{"compound": "In4P2AsSb", "space_group": "Pmm2, no. 25", "system": "neutral P on the In site (PIn) (next to 1 As, 2 P and 1 Sb), relative to the pure elements, supercell of 32 atoms", "method": "PET-OMAD-S (machine-learned potential)", "formation energy E_f [eV]": 1.71}
{"compound": "body-centered cubic Nb", "system": "neutral interstitial Nb (Nb_i), relative to the pure elements, supercell of 32 atoms", "method": "PET-MAD-S 1.6 (machine-learned potential)", "formation energy E_f [eV]": 4.54}
{"compound": "NbMo3S8", "space_group": "P-6m2, no. 187", "system": "neutral interstitial H (H_i), relative to the pure elements, supercell of 36 atoms", "method": "LDA", "remark": "doubtful: it includes the strain energy of another functional's geometry", "formation energy E_f [eV]": 1.03}
{"compound": "CsCl-type CoAl", "system": "neutral vacant Al site (VAl), in the aluminum-rich limit, using a cell of 32 atoms", "method": "GGA-PBE", "formation energy E_f [eV]": 3.14}
{"compound": "β-MoSi2", "space_group": "P6222", "system": "neutral Li interstitial, 27-atom cell, Si-rich", "method": "PET-MAD-S 1.6 (machine-learned potential)", "formation energy E_f [eV]": 4.46}
{"compound": "GaAlP2", "space_group": "P3m1, no. 156", "system": "neutral Al on the P site (AlP) (site 4 of 6), relative to the pure elements, supercell of 36 atoms", "method": "GGA-PBE", "remark": "doubtful: it includes the strain energy of another functional's geometry", "formation energy E_f [eV]": 4.13}
{"compound": "InGaAl2Sb4", "space_group": "I-42m, no. 121", "system": "neutral Ga on the Al site (GaAl), relative to the pure elements, supercell of 32 atoms", "method": "LDA", "formation energy E_f [eV]": 0.13}
{"compound": "Co4GeSi3", "space_group": "R3, no. 146", "system": "neutral vacant Ge site (VGe), relative to the pure elements, supercell of 32 atoms", "method": "GGA-PBEsol", "formation energy E_f [eV]": 2.21}
{"compound": "Pb2ZrTiO6", "space_group": "P4mm", "system": "neutral Pb vacancy (site 2 of 2), 30-atom cell, from the pure elements", "method": "PET-OMat-S (machine-learned potential)", "formation energy E_f [eV]": 4.51}
{"compound": "Cs2AgInCl6 double perovskite", "space_group": "Fm-3m", "system": "neutral Cl vacancy, 30-atom cell, from the pure elements", "method": "PET-OMat-S (machine-learned potential)", "formation energy E_f [eV]": 2.29}
{"compound": "W2S3Se", "space_group": "P-3m1", "system": "neutral Se-on-S antisite (site 2 of 3), 36-atom cell, from the pure elements", "method": "PBE+D3(BJ)", "formation energy E_f [eV]": 0.59}
{"compound": "ZnGe2SiTe2", "space_group": "R3m", "system": "neutral Ge vacancy (next to 3 Ge and 1 Zn), 24-atom cell, from the pure elements", "method": "LDA", "remark": "doubtful: it includes the strain energy of another functional's geometry", "formation energy E_f [eV]": 1.81}
{"compound": "Ge4S2SeTe", "space_group": "Pm, no. 6", "system": "neutral vacant Se site (VSe), relative to the pure elements, supercell of 32 atoms", "method": "LDA", "remark": "doubtful: it includes the strain energy of another functional's geometry", "formation energy E_f [eV]": 2.40}
{"compound": "PdNi2", "space_group": "P-3m1, no. 164", "system": "neutral vacant Ni site (VNi), in the nickel-rich limit, using a cell of 27 atoms", "method": "SevenNet-0 (machine-learned potential)", "formation energy E_f [eV]": 1.18}
{"compound": "TiMoN2", "space_group": "C2/m, no. 12", "system": "neutral vacant N site (VN) (next to 2 Mo and 4 Ti), relative to the pure elements, supercell of 32 atoms", "method": "r²SCAN", "remark": "doubtful: it includes the strain energy of another functional's geometry", "formation energy E_f [eV]": 3.34}
{"compound": "HfSnS2Se2", "system": "neutral vacant Hf site (VHf) in a sheet, relative to the pure elements, supercell of 36 atoms", "method": "r²SCAN", "remark": "doubtful: it includes the strain energy of another functional's geometry", "formation energy E_f [eV]": 6.73}
{"compound": "Sn4S4SeTe3", "space_group": "R3m", "system": "neutral Sn-on-Te antisite, 24-atom cell, from the pure elements", "method": "GGA-PBEsol", "formation energy E_f [eV]": 0.30}
{"compound": "Sc5Si3", "space_group": "P63/mcm, no. 193", "system": "neutral vacant Si site (VSi), in the scandium-rich limit, using a cell of 32 atoms", "method": "GGA-PBE", "remark": "doubtful: it includes the strain energy of another functional's geometry", "formation energy E_f [eV]": 0.97}
{"compound": "InAl5N6", "space_group": "P3m1, no. 156", "system": "neutral vacant N site (VN) (site 3 of 6), relative to the pure elements, supercell of 48 atoms", "method": "GGA-PBEsol", "formation energy E_f [eV]": 5.27}
{"compound": "L21 Ru2FeSn", "system": "neutral Fe on the Ru site (FeRu), relative to the pure elements, supercell of 32 atoms", "method": "MACE-MPA-0 (machine-learned potential)", "formation energy E_f [eV]": 0.22}
{"compound": "CdZn5O6", "space_group": "R3, no. 146", "system": "neutral vacant O site (VO) (site 3 of 4), relative to the pure elements, supercell of 24 atoms", "method": "PBEsol+D3(BJ)", "formation energy E_f [eV]": 4.29}
{"compound": "NbSnSe4", "space_group": "P-3m1, no. 164", "system": "neutral vacant Sn site (VSn), relative to the pure elements, supercell of 24 atoms", "method": "PET-OMAD-S (machine-learned potential)", "remark": "doubtful: it includes the strain energy of another functional's geometry", "formation energy E_f [eV]": 4.00}
{"compound": "Sc2TaNbO8", "space_group": "P2, no. 3", "system": "neutral interstitial Cu (Cu_i), relative to the pure elements, supercell of 24 atoms", "method": "GGA-PBE", "formation energy E_f [eV]": 4.04}
{"compound": "SnSiO4", "space_group": "C2221", "system": "neutral Cu interstitial, 24-atom cell, from the pure elements", "method": "r²SCAN", "formation energy E_f [eV]": 2.02}
{"compound": "SnGeSi6", "space_group": "P-42m, no. 111", "system": "neutral Sn on the Si site (SnSi) (next to 1 Ge, 2 Si and 1 Sn), relative to the pure elements, supercell of 32 atoms", "method": "SCAN", "remark": "doubtful: it includes the strain energy of another functional's geometry", "formation energy E_f [eV]": 0.24}
{"compound": "CaIn2", "space_group": "P63/mmc, no. 194", "system": "neutral vacant Ca site (VCa), in the indium-rich limit, using a cell of 36 atoms", "method": "TPSS", "remark": "doubtful: it includes the strain energy of another functional's geometry", "formation energy E_f [eV]": 0.53}
{"compound": "Sn3Ge5", "space_group": "P3m1, no. 156", "system": "neutral vacant Sn site (VSn) (site 1 of 3), in the tin-rich limit, using a cell of 32 atoms", "method": "GGA-PBE", "formation energy E_f [eV]": 2.10}
{"compound": "GaSe", "system": "neutral Se on the Ga site (SeGa) in a sheet, in the selenium-rich limit, using a cell of 36 atoms", "method": "SevenNet-0 (machine-learned potential)", "formation energy E_f [eV]": 0.66}
{"compound": "CdTiPAs", "space_group": "R3m, no. 160", "system": "neutral vacant Ti site (VTi), +1% biaxial epitaxial strain on (0001) (ordered-phase indexing), 32-atom simulation cell, elemental phases as reference", "method": "GGA-PBEsol", "formation energy E_f [eV]": 2.18}
{"compound": "HfWTi2O8", "space_group": "Cmm2, no. 35", "system": "neutral vacant Ti site (VTi) (site 2 of 2), relative to the pure elements, supercell of 24 atoms", "method": "GGA-PBEsol", "formation energy E_f [eV]": 3.65}
{"compound": "WMoS4", "space_group": "P-3m1, no. 164", "system": "neutral interstitial W (W_i), relative to the pure elements, supercell of 36 atoms", "method": "rVV10", "formation energy E_f [eV]": 5.38}
{"compound": "Ga4AlAs5", "space_group": "Imm2", "system": "neutral Ga-on-As antisite (next to 4 Ga), 30-atom cell, from the pure elements", "method": "vdW-DF-cx", "remark": "doubtful: it includes the strain energy of another functional's geometry", "formation energy E_f [eV]": 1.97}